Computed values

TaWMo (space group Fmm2), (010)-oriented surface by r2SCAN -> WF 4.72 eV
YNi2Ga2 (space group P4/nmm) by r2SCAN+rVV10 -> E_form -0.61 eV atom⁻¹
Sr5NbN5 (space group Pbcm) by HSE06, with r2SCAN's spin-orbit correction -> theoretical photodiode band gap 2.08 eV
Ca2CuSb2O8 (space group C2/m) by r2SCAN+U -> volume 13.2 Å³/atom
spinel Mg2GeO4 by HSE06 -> lattice contribution to the thermal conductivity at 300 K, maximum over all directions (Boltzmann transport, HSE06) 31.18 W m-1 K-1
R-Nb2O5 (space group C2/m), temperature: 80 by r2SCAN -> maximum directional lattice thermal conductivity at 80 K from the Boltzmann transport equation with r2SCAN 68.09 W m-1 K-1, isotopically pure average lattice thermal conductivity at 80 K (r2SCAN, BTE) 57.79 W m-1 K-1, 4ph scattering rate Γ_4ph normalised by the total rate for heat-carrying modes at 80 K (BTE with r2SCAN force constants) 2.9 %, thermal-conductivity-weighted median phonon mean free path at 80 K from r2SCAN BTE calculations 404.5 nm, aa component of the lattice thermal conductivity tensor at 80 K (BTE with r2SCAN force constants) 47.12 W m-1 K-1, BTE-calculated b-direction phonon thermal conductivity κ_ph at 80 K in r2SCAN 68.09 W m-1 K-1
Zr9Co7In14 (space group Fm-3m) by r2SCAN -> bulk elastic modulus 107 GPa
Al2SiTe (space group I-42d) by AMSET without the carriers' screening of phonons (r2SCAN's bands fitted to HSE06's, with spin-orbit coupling) -> relative contribution of polar optical phonons to hole scattering in the pure crystal at 600 K 87 %, thermoelectric power factor (PF) anisotropy ratio, best/worst axis, with hole doping optimized for the best axis (AMSET, T = 600 K) 1.2, p-type PF_max (AMSET, best axis, 600 K) 34.3 μW/(cm K²), AMSET electrical conductivity at 600 K for a hole concentration of 10¹⁹ cm⁻³ 65 S/cm, hole mobility at p = 10¹⁹ cm⁻³ and 600 K (AMSET) 40 cm2/V·s
MoFeB (space group Pnma) by Meep, on r2SCAN -> image contrast of the mask's dense lines 92.5 %, two-pitch best-focus delta of the mask 7.8 nm
CuNi2Mn3(PO4)6 (space group R3) by r2SCAN (remark: the magnetic order is undecided) -> magnetization M 0.12 μ_B/atom
Bi2Sb2Te3Se3 (space group R3m), plane: (1 0 1), donors: 5, acceptors: 5, bias: 0.3, share: 40 by Kwant, on bands from HSE06's form (at 40% exact exchange) with spin-orbit coupling -> tunneling current density at 0.3 V reverse bias 7.43 log₁₀ of A/cm², tunneling resistance-area product (RA) at zero bias -7.8 log₁₀ of Ω cm², tunnel diode peak current density J_P 6.7 log₁₀ of A/cm²
Sc4Zn3Ga (space group Im-3m), (211)-oriented surface by r2SCAN -> surface formation energy 1.56 J m-2
Ca2Ge3O8 (space group C2/m), wavelength: 193, thickness: 2000, diameter: 80, bias: 5, gap: G0W0, bands: semilocal by AMSET (on r2SCAN's bands) -> electron mobility (μ_e) in the PD 122.5 cm2/V·s, photodiode hole mobility μ_h 4.0 cm2/V·s
Y2GaSe (space group Cmcm), temperature: 300, grain: 20 by Boltzmann equation in PET-MAD, on a structure that the potential relaxed and DFT didn't (remark: without scattering by electrons; metallic, and in good metals electrons carry most of the heat; the lattice part leaves out scattering by electrons, so may be too high) -> κ_L along b at 300 K (BTE, MLIP) 4.21 W m-1 K-1, MLIP-based BTE lattice thermal conductivity along c at 300 K 10.96 W m-1 K-1, mean LTC in 20 nm grains at 300 K from Boltzmann transport calculations using a machine-learned force field 3.88 W m-1 K-1
MgInBr3 (space group Pnma) by r2SCAN+rVV10 -> E_form -1.32 eV atom⁻¹
LaIn3N4 (space group Cm) by r2SCAN -> bulk elastic modulus 118 GPa
Rb2Ba(CO3)2 (space group R-3m) by r2SCAN -> E_form -2.12 eV atom⁻¹
ZnBeO2 (space group Pna2_1) by r2SCANh -> magnetization M 0.00 μ_B/atom
MgS (space group F-43m) by HSE06 -> κ_lat (a axis, 300 K, HSE06 BTE) 42.40 W m-1 K-1, HSE06 phonon thermal conductivity in the b direction at 300 K from Boltzmann transport theory 42.40 W m-1 K-1, HSE06 lattice thermal conductivity κ_lat in the c direction at 300 K from the phonon Boltzmann equation 42.40 W m-1 K-1, phonon mean free path at 50% cumulative lattice thermal conductivity at 300 K (BTE, HSE06) 65.7 nm, isotopically pure mean κ_L at 300 K (HSE06, BTE) 44.97 W m-1 K-1, four-phonon scattering fraction for heat-carrying phonons at 300 K (BTE, HSE06) 11.7 %
AgGaS2 (space group I-42d), temperature: 300, grain: 20 by Boltzmann equation in PET-MAD, on a structure that the potential relaxed and DFT didn't -> mean LTC in 20 nm grains at 300 K from Boltzmann transport calculations using a machine-learned force field 0.574 W m-1 K-1
Cs2CdSnTe4 (space group I-4) by r2SCAN -> mass density 4.71 g cm⁻³, signed distance to the hull of all other phases (positive above) 28 meV atom⁻¹, cohesive energy of the solid 2.64 eV atom⁻¹
alpha-HIO3 by r2SCAN+D4 (remark: with a line 91% as strong at 693 cm⁻¹) -> position of the strongest Raman peak 769 cm^-1
Cu5Si2 (space group Cmcm) by r2SCAN, with independent particles -> k (film, λ = 365 nm) 2.73, optical constant n of the film at a wavelength of 365 nm 1.91
chalcopyrite NaPN2 (space group I-42d) by full matrix elements in PBEsol, on HSE06's bands -> mobility of electrons from a full-matrix-element calculation 45 cm2/V·s
GdGa (space group Cmcm) by PBEsol -> mean spin polarisation of the phonon-limited current 23 %, maximum spin polarization of the phonon-limited current over all directions 49 %, unsigned mean current spin polarisation with phonon scattering alone 23 %, electrical resistivity due to phonon scattering at 300 K along the least resistive direction 56.03 μΩ·cm
Ga2SiS (space group I-42d) by r2SCAN -> maximum directional lattice thermal conductivity at 300 K from the Boltzmann transport equation with r2SCAN 13.08 W m-1 K-1
Fe2CoAl (space group P4/nmm) by r2SCAN -> volume 11.7 Å³/atom
Fe5Ir7 (space group I-4m2) by r2SCAN -> volume 13.4 Å³/atom
RbAgNb4P2S20 (space group P1) by HSEsol -> low-frequency dielectric constant 7.4
MnN (space group F-43m) by r2SCAN -> magnetization M 0.00 μ_B/atom
In2TiO5 (space group Pnma) by r2SCANh -> E_form -2.42 eV atom⁻¹
Zr3ZnN (space group Cmcm) by r2SCAN -> mass density 6.86 g cm⁻³, signed distance to the hull of all other phases (positive above) -55 meV atom⁻¹, cohesive energy of the solid 5.67 eV atom⁻¹, D(E_F) 0.68 per eV per atom